LAK on r2SCAN geometries predicts that an O atom (neighbours Zn at 1.97 Å (which has 4 O), In at 2.15 Å (4 O), In at 2.22 Å (6 O), In at 2.34 Å (6 O); 2.69 Å from the defect) at an O vacancy (charge +2; the missing O was bonded to 3 In; nearest metals In at 2.0 Å, In at 2.5 Å, In at 3.4 Å, In at 3.5 Å and In at 3.7 Å) in amorphous In-Zn oxide (In:Zn = 2:1) (remark: such values missed their lab check; a learned potential made the glass; the sign means little, as η is near 1) has a ¹⁷O quadrupole coupling C_Q (eQV_zz/h) of 3.55 MHz and a η (EFG) of 0.99. r2SCAN with semicore states predicts that an O atom (bonded to 2 In and 1 Ga at 1.82 to 2.25 Å) in amorphous In-Ga oxide (In:Ga = 2:1) (defect-free, quenched sample 6) (remark: such values missed their lab check; a learned potential made the glass) has a ¹⁷O quadrupole coupling C_Q (eQV_zz/h) of 5.33 MHz. HSE06 on r2SCAN geometries predicts that an O atom (bonded to 3 Ga and 1 Zn; to 2 Ga and 1 Zn without the defect; 2.85 Å from the defect) at an O vacancy (charge 0; the missing O was bonded to 2 Ga and 1 Zn; nearest metals Ga at 1.5 Å, Ga at 1.6 Å, Zn at 2.3 Å, Zn at 3.3 Å and Ga at 3.6 Å) in a-Ga-Zn-O (cation ratio Ga:Zn = 1:1) (remark: such values missed their lab check; a learned potential made the glass) has a ¹⁷O quadrupole coupling C_Q (eQV_zz/h) of -3.71 MHz. LAK on r2SCAN geometries gives an O atom (bonded to 1 In and 2 Ga; 3.29 Å from the defect) at an O vacancy with one H 2.5 Å away (charge -1; as H on metal; the missing O was bonded to 2 In, 1 Ga and 1 Zn; the metals nearest to the vacant site are In at 1.6 Å, Ga at 1.7 Å, Zn at 2.3 Å, In at 2.6 Å and In at 3.5 Å) in a-InGaZnO (In:Ga:Zn = 2:3:1) (remark: such values missed their lab check; a learned potential made the glass; metals trap two of the electrons, and in HSE06 such forms are almost never as stable as charge +1) a ¹⁷O quadrupole coupling C_Q (eQV_zz/h) of 4.43 MHz. HSE06 on r2SCAN geometries predicts that an O atom (bonded to 3 In; 3.53 Å from the defect) at interstitial H (charge -1; as H on metal; nearest metals Zn at 1.6 Å, In at 2.0 Å, In at 3.3 Å, In at 3.3 Å and Zn at 3.4 Å) in a-InGaZnO (In:Ga:Zn = 5:1:6) (remark: such values missed their lab check; a learned potential made the glass; usually not the lowest form at this charge) has a ¹⁷O quadrupole coupling C_Q (eQV_zz/h) of 5.62 MHz. LAK on r2SCAN geometries predicts that an O atom (bonded to 2 In and 1 Ga; 3.10 Å from the defect) at an O vacancy holding one H (charge +1; as H on metal; the missing O was bonded to 1 In and 2 Ga; nearest metals Ga at 1.6 Å, In at 2.2 Å, Ga at 2.8 Å, In at 3.4 Å and Ga at 3.6 Å) in a-In-Ga-O (cation ratio In:Ga = 1:1) (remark: such values missed their lab check; a learned potential made the glass; includes a lasting rearrangement of the glass) has a ¹⁷O quadrupole coupling C_Q (eQV_zz/h) of 4.44 MHz. HSE06 on r2SCAN geometries predicts that an O atom (bonded to 1 In and 3 Zn; 2.74 Å from the defect) at interstitial H (charge -1; as H on metal; nearest metals Zn at 1.6 Å, In at 2.2 Å, Zn at 2.4 Å, In at 3.1 Å and Zn at 3.1 Å) in a-In-Zn-O (cation ratio In:Zn = 1:2) (remark: such values missed their lab check; a learned potential made the glass; usually not the lowest form at this charge) has a ¹⁷O quadrupole coupling C_Q (eQV_zz/h) of -2.69 MHz. r2SCAN with semicore states gives an O atom (bonded to 2 In, 1 Ga and 1 Zn at 1.94 to 2.13 Å) in a-InGaZnO (In:Ga:Zn = 3:2:1) (pristine structure from quench run 7) (remark: such values missed their lab check; a learned potential made the glass) a ¹⁷O quadrupole coupling C_Q (eQV_zz/h) of 2.75 MHz. LAK on r2SCAN geometries gives an O atom (bonded to 4 In; 3.39 Å from the defect) at interstitial H (charge -1; as H on metal; nearest metals In at 1.8 Å, In at 1.9 Å, Zn at 2.2 Å, Zn at 3.5 Å and In at 3.5 Å) in amorphous In-Zn oxide (In:Zn = 5:1) (remark: such values missed their lab check; a learned potential made the glass; usually not the lowest form at this charge; the sign means little, as η is near 1) a ¹⁷O quadrupole coupling C_Q (eQV_zz/h) of 2.13 MHz. LAK on r2SCAN geometries predicts that an O atom (bonded to 1 In and 3 Zn; 3.50 Å from the defect) at an O vacancy holding one H (charge -1; as H on metal; the missing O was bonded to 1 In, 1 Ga and 1 Zn; nearest metals Zn at 1.7 Å, Ga at 1.7 Å, In at 2.3 Å, In at 2.8 Å and Zn at 3.2 Å) in amorphous In-Ga-Zn oxide (In:Ga:Zn = 2:1:3) (remark: such values missed their lab check; a learned potential made the glass; it may ionize in a larger cell; metals trap two of the electrons, and in HSE06 such forms are almost never as stable as charge +1) has a ¹⁷O quadrupole coupling C_Q (eQV_zz/h) of -2.33 MHz. LAK on r2SCAN geometries predicts that an O atom (bonded to 3 In; 3.80 Å from the defect) at an O vacancy (charge +2; the missing O was bonded to 3 In; nearest metals In at 2.3 Å, In at 2.4 Å, In at 3.3 Å, In at 3.4 Å and In at 4.0 Å) in amorphous In2O3 (remark: such values missed their lab check; a learned potential made the glass; includes a lasting rearrangement of the glass) has a ¹⁷O quadrupole coupling C_Q (eQV_zz/h) of 3.49 MHz. LAK on r2SCAN geometries predicts that an O atom (bonded to 3 Ga at 1.85 to 1.93 Å) in a-Ga-Zn-O (cation ratio Ga:Zn = 2:1) (pristine structure from quench run 4) (remark: such values missed their lab check; a learned potential made the glass) has a ¹⁷O quadrupole coupling C_Q (eQV_zz/h) of 4.76 MHz.